DFT results

Q: What does GAM give for the neutral v(Ge) defect (site 8 of 13) in SnGe13 (Cm) (supercell size: 42 atoms, chemical potential limit: Ge-rich) (remark: doubtful: it includes the strain energy of another functional's geometry)?
A: The formation energy is 1.70 eV.

Q: What does PBEsol give for Ru2RhAl3 (P-3m1)?
A: The density of states within about 0.4 eV of the Fermi level is 0.579 states/eV per atom.

Task: estimate the N12 result for Ti3AlGa (Cm).
Answer: density of states within about 0.4 eV of the Fermi level 1.004 states/eV per atom, spin polarisation near the Fermi level -0.37 % and largest spin moment on one atom 0.037 μB

Q: What does MACE-MPA-0 (machine-learned potential) give for a (100) slab of BaVNiAs2 (I-4m2) (7.9 Å thick layer)?
A: The surface energy is 0.91 J/m².